Q: What does r2SCAN give for a 2D Ga2Se3 monolayer of the α-In2Se3 structure type (biaxial strain: -2%, starting geometry for relaxation: polar, metal coordination: 4 (bottom), 6 (top)) (remark: not checked against measurements)?
A: The lattice parameter is 3.717 Å, the thickness d (outermost atomic plane to outermost atomic plane) is 6.35 Å, the height of the middle anion above the metals' mean is 0.353 Å, the 2D sheet polarization normal to the plane (positive toward the top) is -11.68 pC/m, the electrostatic potential offset of the upper vacuum from the lower vacuum is -1.320 V and the mean in-plane 2D stress (positive if tensile) is -3.00 N/m.

Task: estimate the HSE06 result for Zn_i in α-quartz SiO2 (remark: a lower state may be missing; the host's gap may be too narrow; this method missed its lab check).
Answer: (0/2−) CTL above the VBM 6.96 eV and (0/2−) CTL below the CBM 0.86 eV

Task: estimate the r2SCAN result for Pd_Ni in beta-NiAl (remark: not checked against measurements).
Answer: defect relaxation volume 5.4 Å3, rate of change of formation energy with (001) in-plane biaxial tensile strain -43 meV/% and slope of defect formation energy vs. axial tensile strain, uniaxial stress in the [100] direction -13 meV/%

Q: What does HSE06 give for absorbed moisture (a single H2O, molecular or as two -OH groups) in amorphous indium-gallium-zinc oxide with a metal atom ratio of 2:3:1 (at a site beside a void where it rests at charge 0 as two hydroxyls, with O bonded to Ga at 2.03 Å, In at 2.29 Å, In at 2.57 Å, and O bonded to Zn at 2.08 Å, In at 2.16 Å, Ga at 2.28 Å, Fermi level at the conduction band minimum, against water vapour) (remark: a learned potential made the glass; not checked against measurements, and a related check on crystals missed; without dispersion; one site in one model)?
A: The E^f (q = 0) is -0.63 eV.

Task: estimate the r2SCAN+rVV10 result for an Al atom (in AlCl3; bonded to 3 Cl, and to 2 Si and 2 Ti of the surface) of reacted AlCl3 (inserted into a surface bond) on bare C54-TiSi2(001) (coverage 0.64 per nm²) (remark: the thin slab distorts; the surface is metastable, as it has a lower form; other products may be lower).
Answer: smallest bond length d(Al–Cl) 2.29 Å, longest Al-Cl bond distance 2.32 Å, d_min(Al_ads–Si_surf) 2.57 Å, length of the longest bond from aluminum to surface silicon 2.65 Å, d_min(Al_ads–Ti_surf) 2.89 Å and length of the longest bond from aluminum to surface titanium 3.04 Å

Q: What does ωB97M(2)//PBE0-D3(BJ) give for the gas-phase reaction AlBr3(OH2) → AlBr3 + H2O (remark: this method missed its lab check)?
A: The BDE_298 is 104.6 kJ mol⁻¹.

Q: What does HSE06 give for interstitial B in BN in F-43m (charge +2, spin 1/2, about C3v symmetry, nucleus: N with 4 B at 1.57 Å, 2.26 Å from the atom with the most spin) (remark: this charge is never the stable one)?
A: The ¹⁴N Fermi contact hyperfine constant is 17.0 MHz, the ¹⁴N dipolar HFCC A_dip (A∥ = A_iso + 2A_dip) is 0.48 MHz, the ¹⁴N quadrupole coupling constant e²qQ/h is -0.31 MHz, the quadrupole asymmetry parameter is 0.00, the N↑ − N↓ in the atom's Voronoi cell is 0.013 electrons and the local s-channel spin population (PAW-sphere projection) is 0.005 electrons.

Task: estimate the r2SCAN+rVV10//rev-vdW-DF2 result for *Ti(NH3)I → *Ti(NH2)I + *H on the N/Ti-terminated TiN(100) facet (remark: the same calculation in rev-vdW-DF2 missed its lab check).
Answer: forward activation barrier from the adsorbed reactant 0.54 eV